Task: estimate the HSE06 on r²SCAN+rVV10 geometries result for tetragonal P42/nmc HfO2 with N occupying 6.25% of anion sites and compensating V_O on 3.12% of O sites (Hf32O58N4 supercell, zero stress) (remark: not checked against measurements; the tetragonal cell is distorted, and is tetragonal only on average).
Answer: calculated E_gap (counting any defect levels) 5.28 eV

Task: estimate the HSE06 result for wurtzite-structure Al0.75Sc0.25N with 8.33% of its cation sites occupied by Lu (stress-free, Al32Sc12Lu4N48 SQS supercell, one configuration) (remark: this method missed its lab check).
Answer: calculated E_gap (counting any defect levels) 4.66 eV

Task: estimate the HSE06 result for wurtzite AlN alloyed with Mg and Ta at 16.7% and 8.33% of the cation sites, respectively (stress-free, Al36Mg8Ta4N48 SQS supercell, one configuration) (remark: this method missed its lab check).
Answer: calculated E_gap (counting any defect levels) 3.25 eV

Q: What does PBEsol give for wurtzite AlN alloyed with Mg and Ti at 16.7% and 16.7% of the cation sites, respectively ((0001) film, εxx = εyy = +3%, single SQS cell (Al32Mg8Ti8N48)) (remark: the same calculation in HSE06 missed its lab check)?
A: The calculated E_gap (counting any defect levels) is 1.48 eV.

Task: estimate the HSE06 result for FE-phase ZrO2 (Pca21) with [Y] = 6.25% of cation sites, compensating [V_O] = 1.56% of O sites and the dopants filling consecutive cation c-planes one by one (Zr30Y2O63 supercell, zero stress) (remark: not checked against measurements).
Answer: calculated E_gap (counting any defect levels) 5.20 eV

Task: estimate the HSE06 on r²SCAN+rVV10 geometries result for wurtzite-structure Al0.67Sc0.33N with 16.7% of its cation sites occupied by La ((0001) film, εxx = εyy = -3%, single SQS cell (Al24Sc16La8N48)) (remark: this method missed its lab check).
Answer: calculated E_gap (counting any defect levels) 3.25 eV

Q: What does PBEsol give for polar orthorhombic (Pca2_1) HfO2, Sn on 6.25% of cation sites, uncompensated O vacancies on 1.56% of O sites (stress-free, Hf30Sn2O63 SQS supercell, one configuration) (remark: not checked against measurements)?
A: The calculated E_gap (counting any defect levels) is 2.57 eV.

Q: What does PBEsol give for anatase-phase TiO2 in which carbon replaces 1 of the titanium atoms in 8 formula units (zero-stress equilibrium geometry, P1 symmetry) (remark: not checked against measurements)?
A: The calculated E_gap is 2.10 eV.

Q: What does r²SCAN+rVV10 give for Gd/Nb co-substituted Pca2₁ ZrO2 (Gd on 6.25% of cation sites, Nb on 6.25% of cation sites) (stress-free, Zr28Gd2Nb2O64 SQS supercell, one configuration) (remark: not checked against measurements; 4f levels left out)?
A: The calculated E_gap (counting any defect levels) is 3.58 eV.

Q: What does HSE06 give for Be,O-codoped wurtzite Al0.67Sc0.33N with 4.17% of the cation sites occupied by Be and 4.17% of the anion sites by O (stress-free, Al30Sc16Be2N46O2 SQS supercell, one configuration) (remark: this method missed its lab check)?
A: The calculated E_gap (counting any defect levels) is 4.57 eV.

Task: estimate the r²SCAN+rVV10 result for monoclinic ZrO2 (P21/c) missing 1.56% of its O atoms, with the resulting vacancies uncompensated (sharing the in-plane lattice of the polar phase's (001) film at -2% biaxial strain, in the orientation where its own energy is lowest, Zr32O63 computational cell) (remark: not checked against measurements).
Answer: calculated E_gap (counting any defect levels) 1.57 eV

Q: What does r2SCAN give for monoclinic (P21/c) ZrO2 with Sc on 6.25% of the cation sites and Nb on 6.25% of the cation sites (stress-free, one quasi-random Zr28Sc2Nb2O64 cell) (remark: not checked against measurements)?
A: The calculated E_gap (counting any defect levels) is 3.51 eV.

Q: What does HSE06 on r²SCAN+rVV10 geometries give for (Ca, Si) co-doped layered hexagonal AlN with 4.17% Ca and 4.17% Si on the cation sites, layers held flat (stress-free, Al44Ca2Si2N48 SQS supercell, one configuration) (remark: this method missed its lab check)?
A: The calculated E_gap (counting any defect levels) is 4.36 eV.

Q: What does r2SCAN give for the nonpolar orthorhombic Pbcn polymorph of HfO2 at cation fractions of 12.5% La and 12.5% Ta (stress-free, Hf24La4Ta4O64 SQS supercell, one configuration) (remark: not checked against measurements)?
A: The calculated E_gap (counting any defect levels) is 4.52 eV.

Task: estimate the optB86b-vdW result for a 4-layer stack of MoS2 in AbA BaB AcA CaC stacking (sites lettered from the bottom, anions in capitals) (remark: not checked against measurements).
Answer: calculated E_gap 1.01 eV

Task: estimate the LDA result for monoclinic (P21/c) Hf0.5Zr0.5O2 with uncompensated vacancies on 3.12% of the O sites (clamped to the polar phase's (001) plane at 0% biaxial strain, in its own lowest orientation, one quasi-random Hf16Zr16O62 cell) (remark: not checked against measurements).
Answer: calculated E_gap (counting any defect levels) 0.80 eV

Task: estimate the HSE06 on r²SCAN+rVV10 geometries result for orthorhombic antipolar ZrO2 (space group No. 61, Pbca) containing dysprosium on 6.25% of its cation sites and charge-balancing oxygen vacancies on 1.56% of its O sites (stress-free, Zr30Dy2O63 SQS supercell, one configuration) (remark: not checked against measurements; 4f levels left out).
Answer: calculated E_gap (counting any defect levels) 4.92 eV

Task: estimate the HSE06 on r²SCAN+rVV10 geometries result for perovskite CaTiO3 with 2 Ca replaced by Y and 2 Ti by Al in a supercell of 8 formula units (single SQS, zero stress, space group P1) (remark: not checked against measurements).
Answer: calculated E_gap 4.00 eV

Q: What does DD-PBE0 on r²SCAN+rVV10 geometries give for a perovskite (SrTiO3)_8 cell with 1 Sr missing and W occupying 1 of the Ti positions (lowest arrangement found, stress-free, space group R3) (remark: not checked against measurements)?
A: The calculated E_gap is 3.11 eV.

Task: estimate the HSE06 on r²SCAN+rVV10 geometries result for polar orthorhombic (Pca21) HfO2 with Sr on 9.38% of the cation sites and compensating vacancies on 4.69% of the O sites (stress-free, Hf29Sr3O61 SQS supercell, one configuration) (remark: not checked against measurements; the polar phase is strongly distorted).
Answer: calculated E_gap (counting any defect levels) 5.48 eV

Q: What does HSE06 on r²SCAN+rVV10 geometries give for monoclinic HfO2, space group P21/c, with Sc on 12.5% and Ta on 12.5% of cation sites (stress-free, Hf24Sc4Ta4O64 SQS supercell, one configuration) (remark: not checked against measurements)?
A: The calculated E_gap (counting any defect levels) is 4.99 eV.

Task: estimate the HSE06 on r²SCAN+rVV10 geometries result for B1-phase Al0.83Sc0.17N with La occupying 2.08% of cation sites (stress-free, Al39Sc8LaN48 SQS supercell, one configuration) (remark: this method missed its lab check).
Answer: calculated E_gap (counting any defect levels) 2.72 eV

Q: What does HSE06 on r²SCAN+rVV10 geometries give for t-Hf0.5Zr0.5O2 (space group P42/nmc) co-doped with 6.25% Y and 3.12% Ce on cation sites plus 1.56% compensating V_O per O site (stress-free, Zr15Hf14Y2CeO63 SQS supercell, one configuration) (remark: not checked against measurements)?
A: The calculated E_gap (counting any defect levels) is 3.97 eV.

Task: estimate the PBEsol result for P21/c HfO2 with 6.25% of the cations replaced by Y, charge-balanced by O vacancies at 1.56% site concentration (in-plane lattice fixed to the polar phase's (001) plane at +2% biaxial strain, most stable orientation of this phase, one Hf30Y2O63 special quasirandom structure) (remark: not checked against measurements).
Answer: calculated E_gap (counting any defect levels) 3.55 eV